First-principles data

formula  symmetry  method  remark  magnetic moment [μB per atom]
Lu2MnPt2  Immm  DFT (r2SCAN)  -  0.00
CrNbO4  I41md  DFT (r2SCAN)  -  0.00
MnFeBO4  Pnma  hybrid DFT (HSE06)  -  0.00
NaLi2TaTe4  P-42m  r2SCAN+rVV10  -  0.00
RbLuSe2  R-3m  HSEsol  -  0.00
K2SnS3  Cmc21  DFT (r2SCAN)  -  0.00
AgNi2F6  P21/c  DFT (r2SCAN)  -  0.00
Ta2FePtSn2  P-4m2  DFT (r2SCAN)  -  0.00
LiMnPO4  Pna21  r2SCAN+U  -  0.00
RbTl2NbO4  Imm2  r2SCAN+rVV10  -  0.00
ZrNH  R-3m  DFT (r2SCAN)  -  0.00
GaCrReO6  P42nm  r2SCAN+rVV10  -  0.00
Ni3SnSi2  Cmc21  DFT-PBE  -  0.00
CsTl4Cl5  P4/m  DFT-PBE  -  0.00
Cs4CdAs2  R-3m  DFT (r2SCAN)  -  0.00
Ba2AuAs  Pmn21  DFT (r2SCAN)  -  0.00
Na8Li25F33  I4/mmm  r2SCAN+rVV10  -  0.00
Ho2Al7  C2/m  DFT-PBE  4f moments left out  0.00
D8m Cr5Si3  -  DFT-PBE  -  0.00
HfRu3B  P4/mbm  DFT (r2SCAN)  -  0.00
TlNiBr3  P63/mmc  r2SCAN+rVV10  -  0.00
Rb2Pt3S4  Fmmm  DFT (r2SCAN)  -  0.00
Ra2LaBiO6  R-3  r2SCANh  -  0.00
La2TmMg  Fm-3m  DFT-PBE  4f moments left out  0.00